Calculated properties

optB88-vdW//rev-vdW-DF2 predicts that the H$_2$O$_2$* → OOH* + H* step on an Ir(111) slab with 2.5 Me-amd per nm² already adsorbed (1.61 nm² cell, Me-amd: N,N'-dimethylacetamidinate) (remark: the same calculation in rev-vdW-DF2 missed its lab check on clean surfaces' barriers) has an activation energy from the adsorbed reactant of 0.48 eV.